DFT results

ordered CdTe0.75Se0.125S0.125 (F-43m)
functional: Stillinger-Weber (force field)
bulk modulus K: 46 GPa

ordered Al0.4In0.2Ga0.4P (Imm2)
functional: GFN1-xTB (tight binding)
bulk modulus K: 71 GPa